transition-state theory on rev-vdW-DF2//r2SCAN+rVV10 gives the reaction [C2H3O2]* + WF6 → F* + [C2H3O2]WF5* at a full inhibitor layer of acetic acid (bound by AcOH → C2H3O2* + ½ H2; 5.6 per nm²) on clean TiN(100) (1.78 nm² supercell, gas pressure 10 Pa) (remark: not checked against measurements; an unconfirmed saddle; its electronic state is in doubt; the adsorbed precursor is ionized, so this holds only at about one per cell; with estimated vibrations) a base-10 logarithm of the unimolecular rate constant from the adsorbed state in s⁻¹ at 400 °C of 4.0.

LDA predicts that a 5-layer stack of WS2 in AbA BcB CaC AcA CbC stacking (bottom-up stacking notation, uppercase anions) (remark: not checked against measurements) has a V_2 − V_1 (mean electrostatic potential at each layer's atoms, layers numbered from the bottom) of -66.8 mV, a V_3 − V_2 (mean electrostatic potential at each layer's atoms, layers numbered from the bottom) of -79.1 mV, a V_4 − V_3 (mean electrostatic potential at each layer's atoms, layers numbered from the bottom) of -0.8 mV and a V_5 − V_4 (mean electrostatic potential at each layer's atoms, layers numbered from the bottom) of -90.0 mV.

HSE06 ΔSCF on r2SCAN+rVV10 geometries gives a C atom (in C4H10Al; bonded to 3 H and C; one of 2 alike) of reacted AlEt3 (split into C4H10Al (on O) and C2H5 (on Si)) on dried a-SiO₂ with strained, exposed Si atoms and 1.4 free OH groups per nm² (surface concentration Γ = 0.69 nm⁻²) (remark: its lab check passed, but had no case like this; one small patch, and a learned potential made the glass; the surface is metastable, as it has a lower form; other products may be lower) a C 1s binding energy (referenced to the vacuum level of the adsorbate-free surface, calibrated to one measured line) of 290.11 eV.

B3LYP-D4/C-PCM with no outer waters gives the aqueous [TeO(C₆H₄O₂)(OH)₃]⁻ ion (octahedral, singlet, ligand bound by 2 phenolic O; ligand, in any protonation state: catecholate) a shortest bond length from Te to the ligand's phenolic O of 2.046 Å, a longest bond length from Te to the ligand's phenolic O of 2.055 Å, a Te–O(oxido) bond length of 1.849 Å, a d_min(Te–OH) of 1.982 Å and a max. tellurium–hydroxide bond length r(Te–OH) of 2.005 Å.

r2SCAN+rVV10 gives the reaction [C5H14NSi]* + Hf(MeCp)2Me(OMe) → Me* + [C5H14NSi]Hf(MeCp)2(OMe)* (Hf(MeCp)2Me(OMe) = methoxo(methyl)bis(methylcyclopentadienyl)hafnium) at a full inhibitor layer of (dimethylamino)trimethylsilane (bound by SiMe3(NMe2) → SiC5H14N* + ½ H2; 1.9 per nm²) on bare Ru(0001) (1.57 nm² cell) (remark: not checked against measurements; from a constrained structure, not a true saddle) an energy of the transition state with respect to the separated reactants of 1.86 eV and an energy barrier with respect to the adsorbed state of 2.55 eV.

HSE06 predicts that an N vacancy near the interface of pseudomorphic Al0.5Ga0.5N on GaN(0001) (6.2 Å into the GaN from interface 2, the N face, (000-1), of GaN against Al0.5Ga0.5N, at a site bonded to 4 Ga) (remark: one site in one model; this method missed its lab check) has an energy of the +3/+1 transition level relative to the valence-band edge of GaN of 0.45 eV, a trap depth below the GaN conduction band edge, +3/+1 transition of 2.76 eV, an energy of the +3/+1 transition level relative to the valence-band edge of Al₀.₅Ga₀.₅N of 0.68 eV, a trap depth below the Al₀.₅Ga₀.₅N conduction band edge, +3/+1 transition of 3.47 eV, an energy of the +1/0 transition level relative to the valence-band edge of GaN of 3.12 eV and a trap depth below the GaN conduction band edge, +1/0 transition of 0.09 eV.

harmonic transition-state theory on RPBE//rev-vdW-DF2 predicts that CCHCO(a) → CCHC(a) + O(a) on the Ir(211) facet has a log10 k_fwd (s⁻¹) at 200 °C of -8.1, a log10 k_fwd (s⁻¹) at 300 °C of -4.6, a log10 k_fwd (s⁻¹) at 400 °C of -2.1 and a log10 of the reverse rate constant in s⁻¹ at 300 °C, per site at unit coverages of -3.4.

RPBE//rev-vdW-DF2 predicts that the surface step NbI₂* + H* ⟶ NbI* + HI* on NbSi₂(10-12) terminated by Si (remark: this method puts whole depositions too far uphill; the surface itself rearranges) has a ΔEr (each adsorbed species calculated separately) of 1.25 eV.

PBE0-D3(BJ)//ωB97X-D3(BJ) gives gaseous IrHF2 (name: difluorohydridoiridium) (remark: the singlet is spin-contaminated, so the true gap is probably about twice this) an Eel(S = 0) − Eel(S = 1) of 0.30 eV.

binary-encounter-Bethe (BEB) theory on Hartree-Fock orbitals with an ωB97M-V threshold predicts that gaseous MnBr(CO) (name: bromo(carbonyl)manganese) (remark: not checked against measurements; Hartree-Fock's electronic state may differ from DFT's) has a total electron-impact ionization cross section at 8 eV of 0.0348 Å², a total electron-impact ionization cross section at 10 eV of 0.243 Å², a total electron-impact ionization cross section at 12 eV of 0.650 Å², a total electron-impact ionization cross section at 15 eV of 1.93 Å², a total electron-impact ionization cross section at 20 eV of 4.02 Å² and a total electron-impact ionization cross section at 30 eV of 6.93 Å².

r2SCAN-D4//ωB97X-D3(BJ) gives the gas-phase dissociative ionization e⁻ + SiMe3(CF3) → SiMe2(CF3) + CH3⁺ + 2 e⁻ (remark: not checked against measurements) a thermodynamic threshold (T = 0 K) of 13.84 eV.

transition-state theory on r2SCAN+rVV10 predicts that the reaction HfCl4 → HfCl3* + Cl* at a full inhibitor layer of ethanol (bound by EtOH → C2H5O* + ½ H2; 6.7 per nm²), less one molecule per cell, on clean W(110) (1.48 nm² supercell, gas pressure 10 Pa) (remark: not checked against measurements; from a constrained structure, not a true saddle; the inhibitors move aside, over an unknown barrier; the reference layer relaxed to a lower form; the top may be a constrained point on the way into the layer; with estimated vibrations) has an Arrhenius activation energy at 250 °C, relative to the adsorbed state of 0.43 eV, a log10(ν / s⁻¹) of the reaction out of the adsorbed state at 250 °C of 12.1, a base-10 logarithm of the unimolecular rate constant from the adsorbed state in s⁻¹ at 250 °C of 8.0, a log10(k_rev/s⁻¹) at 250 °C of -5.0 and a base-10 logarithm of the reactive sticking coefficient, 250 °C of -5.8.